Formula & Space group & Method & Volume [Å³/atom] \\
\hline
In2Ba3As3P & C2 & r2SCAN meta-GGA & 32.1 \\